{"compound": "P42/mnm SnO2 with [Ti_Sn] = 1.7×10²¹ cm⁻³ (6.25% of Sn sites)", "system": "periodic array of neutral dopants, at the undoped r2SCAN lattice, no spin-orbit coupling", "method": "HSE06 on r2SCAN geometries", "remark": "not checked against measurements", "mean energy of the lowest Ti d level in the conduction band (above the valence band edge) [eV]": 4.23, "bottom of the lowest Ti d level in the conduction band (above the valence band edge) [eV]": 4.12, "top of the lowest Ti d level in the conduction band (above the valence band edge) [eV]": 4.29, "filling of the lowest Ti d level in the conduction band [%]": 0.0, "share on Ti of the lowest Ti d level in the conduction band [%]": 62}